H interstitial segregant at the (114)[1-10] symmetrical tilt grain boundary in C11b-type MoSi2, 1 solute atom per 0.81 nm²
functional: RPBE
remark: not checked against measurements; the fracture surfaces are metastable
Rice-Wang change in the work of separation per solute atom (negative if embrittling) (solute left where the cleavage finds it): -0.30 eV

Ru solute atom at the Σ9 (114) symmetric tilt grain boundary about the [1-10] axis in body-centred cubic Mo, 1 solute atom per 0.84 nm²
functional: PBEsol
remark: only its sign in r2SCAN was checked against measurements
Rice-Wang change in the work of separation per solute atom (negative if embrittling) (solute at its most stable site on either fracture surface): 0.18 eV

fcc Cu Σ3(111)[1-10] symmetrical tilt grain boundary with Zn solute, 1 solute atom per 0.66 nm²
functional: RPBE
remark: only its sign in r2SCAN was checked against measurements
Rice-Wang change in the work of separation per solute atom (negative if embrittling) (solute at its most stable site on either fracture surface): -0.21 eV

W at the Σ13 (31-40) symmetric tilt grain boundary about [0001] in hcp Ru, 1 solute atom per 0.83 nm²
functional: RPBE
remark: only its sign in r2SCAN was checked against measurements; the host has moments that may be an artifact
Rice-Wang change in the work of separation per solute atom (negative if embrittling) (solute left where the cleavage finds it): 0.47 eV

S at the fcc Ir Σ9 (114)[1-10] symmetric tilt GB, 1 solute atom per 1.25 nm²
functional: r²SCAN
remark: only its sign was checked against measurements; the parted cell's thin grains changed as it relaxed
Rice-Wang change in the work of separation per solute atom (negative if embrittling) (solute at its most stable site on either fracture surface): -3.49 eV
change in the work of separation per area (solute at its most stable site on either fracture surface): -0.45 J/m²

interstitial H at the metastable form of the coincidence interface of Si-terminated NiSi2(111) with N-terminated TiN(111), one solute atom per 0.88 nm², matched at 7:12 surface cells, rotated by 10.9°, TiN strained by -2.8% and -2.8%
functional: r²SCAN
remark: this method missed its lab check; an idealized interface, with no sites tried inside the TiN; the clean interface may be only metastable; the conductor would break within itself first; the fracture surfaces are metastable
Rice-Wang change in the work of separation per solute atom (negative if embrittling) (solute on the NiSi2 fracture surface): -0.46 eV
change in the work of separation per area (solute on the NiSi2 fracture surface): -0.08 J/m²

H at the Cu(111)/3C-SiC(111) coincidence interface with Si-terminated SiC, 1 solute per 0.72 nm², 13:9 surface unit cell match, twist angle 13.9°, SiC strain -1.4% and -1.4%
functional: r²SCAN
remark: this method missed its lab check; an idealized interface, with no sites tried inside the SiC; the conductor would break within itself first
Rice-Wang change in the work of separation per solute atom (negative if embrittling) (solute on the Cu fracture surface): -0.61 eV
change in the work of separation per area (solute on the Cu fracture surface): -0.14 J/m²

manganese at the coincidence-lattice interface of copper (111) with the titanium-terminated (111) face of TiN, 1 solute per 0.66 nm², 4:3 surface unit cell match, twist angle 30°, TiN strain -2.4% and -2.4%
functional: PBEsol
remark: the same calculation in r2SCAN missed its lab check; an idealized interface, with no sites tried inside the TiN; the conductor would break within itself first
Rice-Wang change in the work of separation per solute atom (negative if embrittling) (solute on the Cu fracture surface): 0.08 eV

interstitial B at the coincidence interface of Al3Sc(111) with Ta-terminated WC-type TaN(0001), one solute atom per 0.87 nm², matched at 1:4 surface cells, rotated by 0°, TaN strained by -1.6% and -1.6%
functional: r²SCAN
remark: this method missed its lab check; an idealized interface, with no sites tried inside the TaN; the host has moments that may be an artifact; the conductor would break within itself first
Rice-Wang change in the work of separation per solute atom (negative if embrittling) (solute on the TaN fracture surface): -0.54 eV
change in the work of separation per area (solute on the TaN fracture surface): -0.10 J/m²

interstitial C at the (112)[1-10] symmetric tilt grain boundary in θ-CuAl2, one solute atom per 0.83 nm²
functional: PBEsol
remark: not checked against measurements; the fracture surfaces are metastable
Rice-Wang change in the work of separation per solute atom (negative if embrittling) (solute left where the cleavage finds it): 0.00 eV

N interstitial at the coincidence-site-lattice interface between tetragonal WSi2(110) and Ti-terminated TiN(111), 1 solute per 0.71 nm², 4:9 surface unit cell match, twist angle 0.2°, TiN strain 1.2% and 0.4%
functional: RPBE
remark: the same calculation in r2SCAN missed its lab check; an idealized interface, with no sites tried inside the TiN; the conductor would break within itself first
Rice-Wang change in the work of separation per solute atom (negative if embrittling) (solute on the WSi2 fracture surface): -0.76 eV

S_Sc substitutional defect at the coincidence-site interface of Al3Sc(111) and TiN(111), the latter Ti-terminated, 1 solute per 0.87 nm², 1:4 surface unit cell match, twist angle 0°, TiN strain -3.4% and -3.4%
functional: RPBE
remark: the same calculation in r2SCAN missed its lab check; an idealized interface, with no sites tried inside the TiN; the conductor would break within itself first
Rice-Wang change in the work of separation per solute atom (negative if embrittling) (solute on the Al3Sc fracture surface): 0.16 eV

Cl substituting for Ti at the coincidence interface of C54 TiSi2(001) with Ru(0001), area per solute atom 0.79 nm², surface unit cell ratio 1:3, rotation angle 29.9°, Ru strain 2% and 1.4%, axis convention a < b < c
functional: RPBE
remark: the same calculation in r2SCAN missed its lab check; an idealized interface, with no sites tried inside the Ru; the conductor would break within itself first
Rice-Wang change in the work of separation per solute atom (negative if embrittling) (solute on the Ru fracture surface): -5.09 eV